DFT results

r²SCAN+rVV10 run on ferroelectric Pca2_1 Hf₀.₅Zr₀.₅O₂(001) film sandwiched between W(110) electrodes under short-circuit conditions, 8 cation planes thick, ordered alloy, bcc W strained to fit the film, abrupt single-domain model, polarization counted from cubic fluorite, with Sc in place of all the outermost cations and 1/2 O removed for each outermost cation at its top interface, polarized toward the top interface, planes counted from the interface that the polarization points away from (remark: not checked against measurements; the film became distorted at an interface) finished: Bader charge averaged over the cations in cation plane 1 = 2.42 e, Bader charge averaged over the cations in cation plane 2 = 2.67 e, Bader charge averaged over the cations in cation plane 3 = 2.67 e, Bader charge averaged over the cations in cation plane 4 = 2.67 e, Bader charge averaged over the cations in cation plane 5 = 2.67 e, Bader charge averaged over the cations in cation plane 6 = 2.67 e